Calculated properties

Crystal, Symmetry, System, Theory, Result
MgAg, "Pnma, no. 62", -, DFT-r2SCAN, average Bader volume of Mg 6.7 Å3; average Bader volume of Ag 29.6 Å3
La5Co2Au2, P-1, -, DFT-r2SCAN, net spin moment 0.00 μ_B/atom
Ba2Sb3, P21/c, -, r2SCAN+rVV10, shortest Sb–Sb bond length 2.86 Å; nearest-neighbour bond length d(Ba–Sb) 3.47 Å
BaNi3As2, "C2/m, no. 12", -, DFT-r2SCAN, unscreened free-electron (Drude) plasma energy 2.83 eV; smallest principal Drude plasma energy ħω_p 1.73 eV; ħω of the lowest plasmon 12.95 eV; LSPR quality factor −ε′/ε″ (λ = 633 nm) 0.02; fraction of incident sunlight absorbed by an opaque specimen 48 %; VLT (10 nm film) 39 %
Mg3VAu12, P4/mmm, -, DFT-r2SCAN, cell volume per atom 17.3 A^3/atom
Y3Mg3Zn2Ga, "P-62m, no. 189", -, DFT-r2SCAN, G 30.0 GPa; tensile modulus 77.1 GPa; Poisson ratio (ν) 0.28; volumetric mass density 4.39 g/cm^3; K 59.5 GPa; A^U 3.4
RbAgCO3, "Ibca, no. 73", -, DFT-r2SCAN, nearest-neighbour bond length d(C–O) 1.27 Å; nearest-neighbour bond length d(Ag–O) 2.09 Å; nearest-neighbour bond length d(Rb–O) 2.87 Å
LaNiRhSbP, "P4/nmm, no. 129", -, DFT-r2SCAN, real part of the relative permittivity at 633 nm 1.5; ε″(633 nm) 11
Ca8PdAu5, "I-4, no. 82", -, DFT-r2SCAN, bandgap calculated with spin–orbit coupling (SOC) 0.00 eV
RbAuPuTe3, "Cmcm, no. 63", -, r2SCAN+rVV10, largest sphere-integrated spin magnetisation 4.60 μ_B; energy difference E_non-AM − EAM between the most stable non-altermagnetic and altermagnetic orders -9.0 meV per magnetic atom
Rb3NdAc2Te6, "C2/m, no. 12", -, r2SCAN+rVV10 shifted to the HSE06 gap, "refractive index along c* at a wavelength of 589 nm 2.46; n (E ∥ b, λ = 589 nm) 2.67; na(589 nm) 2.67"
C12H20O4, "P21, no. 4", -, r2SCAN+rVV10, elastic modulus c44 6.4 GPa; elastic modulus c55 9.4 GPa; elastic modulus c66 8.9 GPa; elastic modulus c15 1.2 GPa; elastic modulus c25 -2.9 GPa; elastic modulus c35 6.6 GPa
ErS2, "P4/nmm, no. 129", -, DFT-r2SCAN, elastic modulus c11 176 GPa; elastic modulus c12 77.2 GPa; elastic modulus c13 53.7 GPa; elastic modulus c33 196 GPa; elastic modulus c44 52.8 GPa; elastic modulus c66 30.9 GPa
CeAsP4, "P21/m, no. 11", -, DFT-r2SCAN, net spin moment 0.17 μ_B/atom
cobalt ditelluride, "Pa-3, no. 205", -, r2SCAN + SOC, mL(Co) with spins along the a direction 0.066 μ_B; mL(Te) with spins along the a direction 0.009 μ_B
K2IrBr2F4, "C2/m, no. 12", -, DFT-HSE06, calculated E_gap 1.81 eV
MgTi14O25, "C2/c, no. 15", -, r2SCAN+U shifted to the HSE06 gap, "refractive index at 589 nm for light polarized at 7° to a 1.71; 589 nm index of refraction with vibration direction nearly normal to (001) 2.03; n (E ∥ b, λ = 589 nm) 2.26"
BaCoOsO6, "P312, no. 149", -, r2SCAN+U, avg. Bader charge (Ba) 1.71 e; avg. Bader charge (Co) 1.56 e; avg. Bader charge (Os) 2.71 e; avg. Bader charge (O) -1.00 e
Ni2Al, "Pnma, no. 62", -, DFT-r2SCAN, imaginary part of the interband dielectric function at 3 eV 8.7; imaginary part of the interband dielectric function at 5 eV 11
SrAsH, "R3m, no. 160", -, DFT-r2SCAN, G 23.3 GPa; tensile modulus 57.8 GPa; Poisson ratio (ν) 0.24; volumetric mass density 4.05 g/cm^3; K 36.5 GPa; A^U 0.74
Hf2Nb2Pd, "I4/mmm, no. 139", -, DFT-r2SCAN, bandgap calculated with spin–orbit coupling (SOC) 0.00 eV
MgPd2Sb2, "Pmmn, no. 59", -, DFT-r2SCAN, Fermi-level DOS projected onto Pd 4d orbitals (per eV per Pd atom) 0.29; Fermi-level DOS projected onto Sb 5s orbitals (per eV per Sb atom) 0.12; Fermi-level DOS projected onto Sb 5p orbitals (per eV per Sb atom) 0.65
Ni4Sn3Sb9, Cm, 121Sb Mössbauer spectrum, DFT-r2SCAN, average isomer shift relative to InSb -1.25 mm/s
TiIrZn, "Cmcm, no. 63", -, DFT-r2SCAN, D(EF) with spin-orbit interaction 0.40 per eV per atom; cohesive energy including spin-orbit coupling 4.86 eV/atom